First-principles data

At the r2SCAN level, body-centered cubic lithium (under uniaxial strain of -2.4% in the [001] direction) shows a ρ of 0.547 g/cm³, an average distance from each atom to its closest neighbor of 3.014 Å, a shortest bond length from Li to its first coordination sphere of 3.014 Å, a d_max from Li to its first coordination shell of 3.014 Å and an average transverse strain of 1.329 %. Measurements on unstrained Li (bc cubic, Im-3m) find a density of 0.534 g/cm³ (293 K).
At the r2SCAN level, CaSrBaF6 in Imm2 shows a ρ of 4.267 g/cm³, an average distance from each atom to its closest neighbor of 2.438 Å, a lattice constant a of 4.118 Å, a lattice constant b of 5.858 Å, a lattice parameter c of 12.23 Å and a mean Ba–neighbor distance (8 nearest neighbors) of 2.624 Å.